Simulation summary

monoclinic HfO2 in P21/c, La on Hf's site next to W on Hf's site, charge 0, spin 1/2, about C1 symmetry, nucleus: W with 7 O at 1.92 to 2.23 Å, part of the defect and with the most spin / hybrid DFT (HSE06) (remark: transition-metal guests' couplings missed their lab check; the orbital term is left out, and may be large; the isotropic part lacks core polarization; in a test radical the isotropic part was over 25% off the all-electron value) / axial ¹⁸³W hyperfine coupling b (A∥ = a + 2b) 33.5 MHz